crystal, symmetry, functional, result
tetragonal Rb3Ca2H7, No. 139, r2SCAN+SOC, Eg (r2SCAN+SOC) 3.70 eV
trigonal TaRe3Be8, No. 156, r2SCAN meta-GGA, absorption cross section per unit volume of a small sphere in water from 400 to 700 nm 11 μm²/μm³; absorption cross section per unit volume of a small sphere in water from 700 to 1350 nm 4.8 μm²/μm³
trigonal CeYO2S, No. 156, r2SCAN meta-GGA, "electron DOS effective mass 2.2 mₑ; CB effective density of states at 300 K 8.1e+19 cm⁻³; energy separation to the next conduction band of the same spin 0.37 eV; energy separation to the opposite-spin conduction band minimum 0.31 eV; mh 24 mₑ; m*_DOS,h 13 mₑ"
Pb2GeF8, C2/m, r2SCAN meta-GGA, hole eff. mass (9° from ab-plane normal) 1.4 mₑ; mh* along b 3.2 mₑ; effective mass of holes at 9° to the a-axis 7.9 mₑ